PaOI₂ [R3m]
functional: r2SCAN+rVV10
net magnetisation M of the isolated layer: 1 μB per formula unit
layer thickness d (between outermost atomic centres): 4.76 angstrom
strain ε of the layer when freed from the bulk: 0.0 %
center-to-center distance between adjacent layers in the bulk: 8.24 angstrom
closest atomic contact between neighboring layers: 4.15 angstrom

C₇H₆N₄NiS₂ [P2₁/c]
functional: r2SCAN+rVV10
net magnetisation M of the isolated layer: 0.00 μB per formula unit
layer thickness d (between outermost atomic centres): 6.61 angstrom
center-to-center distance between adjacent layers in the bulk: 6.66 angstrom
closest atomic contact between neighboring layers: 2.75 angstrom

Cr₂AsTe₆ [P-31m]
functional: r2SCAN+rVV10
net magnetisation M of the isolated layer: 4.82 μB per formula unit
layer thickness d (between outermost atomic centres): 3.28 angstrom
strain ε of the layer when freed from the bulk: -6.2 %
center-to-center distance between adjacent layers in the bulk: 5.57 angstrom
closest atomic contact between neighboring layers: 3.34 angstrom

silver cobalt bromide Ag₂CoBr₄ [I-42m]
functional: r2SCAN+U+rVV10
net magnetisation M of the isolated layer: 3 μB per formula unit
layer thickness d (between outermost atomic centres): 2.89 angstrom
strain ε of the layer when freed from the bulk: -6.7 %
center-to-center distance between adjacent layers in the bulk: 3.99 angstrom
closest atomic contact between neighboring layers: 3.68 angstrom

manganese rhodium sulfide Mn₂RhS₆ [C2/m]
functional: r2SCAN+rVV10
net magnetisation M of the isolated layer: 5.78 μB per formula unit
layer thickness d (between outermost atomic centres): 2.76 angstrom
center-to-center distance between adjacent layers in the bulk: 5.54 angstrom
closest atomic contact between neighboring layers: 3.43 angstrom